Relaxed structures from a DFT study of the gas-phase protolysis Hf(N(CH3)2)4 + N2H4 → Hf(N(CH3)2)3(NH2NH) + HN(CH3)2

They can include metastable forms and fragments. Learned potentials proposed many of the starting structures.

The products' complex (8 C, 28 H, 1 Hf and 6 N atoms, singlet), relaxed in ωB97X-D3(BJ):
43
pbc="F F F"
Hf 0.079 -0.028 0.48
C -0.746 3.028 0.452
H -1.479 2.614 1.166
H -1.312 3.492 -0.386
H -0.236 3.857 0.983
N 0.187 2.015 0.017
C 1.291 2.596 -0.719
H 1.805 3.389 -0.137
H 0.968 3.058 -1.677
H 2.045 1.828 -0.954
C 3.024 -1.252 0.473
H 3.879 -0.792 -0.067
H 3.461 -1.848 1.303
H 2.525 -1.949 -0.216
N 2.086 -0.261 0.948
C 2.706 0.668 1.869
H 3.562 1.204 1.408
H 3.093 0.164 2.78
H 1.981 1.433 2.195
C -3.171 -0.848 0.206
H -4.215 -0.704 -0.129
H -3.16 -0.97 1.297
H -2.776 -1.76 -0.266
N -2.313 0.284 -0.154
C -2.42 0.622 -1.578
H -1.751 1.465 -1.798
H -3.454 0.88 -1.868
H -2.086 -0.244 -2.166
C -0.246 -2.778 -1.215
H -0.978 -2.972 -2.03
H 0.641 -3.411 -1.436
H -0.686 -3.148 -0.276
N 0.095 -1.385 -1.101
C 0.714 -0.88 -2.308
H 0.971 0.188 -2.201
H 0.05 -0.961 -3.195
H 1.654 -1.416 -2.558
N -0.613 -1.637 2.036
H 0.188 -2.085 2.471
H -1.446 -2.196 2.181
N -0.78 -0.255 2.4
H -0.536 -0.093 3.368
H -2.599 1.086 0.398

The reactants' complex (8 C, 28 H, 1 Hf and 6 N atoms, singlet), relaxed in ωB97X-D3(BJ):
43
pbc="F F F"
Hf -0.013 -0.022 0.052
C 0.942 0.714 2.943
H 0.082 0.051 3.139
H 1.829 0.232 3.406
H 0.773 1.662 3.499
N 1.115 0.923 1.523
C 2.295 1.706 1.222
H 3.217 1.243 1.631
H 2.236 2.733 1.637
H 2.433 1.79 0.132
C -0.103 2.195 -2.135
H 0.382 1.926 -3.095
H -0.783 3.047 -2.342
H 0.688 2.566 -1.462
N -0.793 1.072 -1.537
C -1.815 0.515 -2.4
H -2.288 -0.362 -1.927
H -2.626 1.24 -2.625
H -1.404 0.183 -3.376
C 2.789 -1.325 -0.286
H 2.919 -2.415 -0.453
H 2.72 -1.16 0.801
H 3.72 -0.833 -0.637
N 1.616 -0.807 -0.959
C 1.703 -1.001 -2.39
H 0.807 -0.605 -2.892
H 1.791 -2.074 -2.661
H 2.585 -0.487 -2.826
C -0.322 -2.953 0.949
H 0.767 -2.798 0.921
H -0.575 -3.358 1.951
H -0.56 -3.744 0.208
N -1.028 -1.717 0.677
C -2.463 -1.9 0.722
H -2.997 -0.975 0.45
H -2.816 -2.208 1.73
H -2.801 -2.687 0.016
N -1.836 1.147 1.345
H -1.298 1.867 1.82
H -2.228 0.524 2.043
N -2.898 1.674 0.553
H -3.287 2.51 0.977
H -2.475 1.91 -0.341
